First-principles data

Task: estimate the harmonic transition-state theory on optB88-vdW//rev-vdW-DF2 result for the reaction SiH2Cl* → SiHCl* + H* on Mo(111) (remark: the same calculation in rev-vdW-DF2 missed its lab check on barriers; only an estimate, as no saddle converged; a reactant or product has no intact minimum; further bonds break past the saddle).
Answer: log10 of the forward rate coefficient in s⁻¹ at 200 °C 11.2, log10 of the forward rate coefficient in s⁻¹ at 300 °C 11.6 and log10 of the forward rate coefficient in s⁻¹ at 400 °C 11.9